InMg₅Pt₆ (0 0 1) surface [Immm], 6.3 Å thick film
functional: PBEsol
specific surface energy: 1.6 J m⁻²

Au₂Mg₃Zn₂ [Cmmm]
functional: rev-vdW-DF2
remark: doubtful
DOS within ~0.4 eV of EF: 0.258 states/eV per atom